Calculated properties

B2GP-PLYP-D3(BJ)//ωB97X-D3(BJ) predicts that the gas-phase dissociative electron attachment e⁻ + TeEtF → TeEt + F⁻ (remark: not checked against measurements) has a 0 K thermochemical limit for the reaction of 0.16 eV.

r2SCAN+rVV10//rev-vdW-DF2 gives the reaction Ti(Cp)* → Ti(cyclo[CCHCHCHCH])* + H* on Al-terminated Al3Ti(110) (remark: this method puts whole depositions too far uphill) a reaction energy with each species adsorbed separately of 0.74 eV.

DFT (PBEsol) gives In-doped polar orthorhombic ZrO₂ (Pca2₁) with In on 6.25% of cation sites and charge-compensating vacancies on 1.56% of O sites (film orientation (111), biaxial strain 0%, alloy model: one Zr₃₀In₂O₆₃ SQS, domain state: single, tensor axes: 1 = long axis, 3 = P direction from the fluorite reference) (remark: not checked against measurements) a stiffness tensor element c11 of 345 GPa, a stiffness tensor element c22 of 364 GPa, a stiffness tensor element c33 of 363 GPa, a stiffness tensor element c23 of 127 GPa, a stiffness tensor element c13 of 112 GPa and a stiffness tensor element c12 of 141 GPa.

scalar-relativistic r2SCAN predicts that a pair of neutral O and Ti atoms in vacuum (spin treatment: unrestricted, state: lowest found) has a number of excess majority-spin electrons at a distance of 0.4 Å of 0.00, a number of excess majority-spin electrons at a distance of 0.45 Å of 2, a number of excess majority-spin electrons at a distance of 0.5 Å of 2, a number of excess majority-spin electrons at a distance of 0.6 Å of 4, a number of excess majority-spin electrons at a distance of 0.7 Å of 2 and a number of excess majority-spin electrons at a distance of 0.8 Å of 2.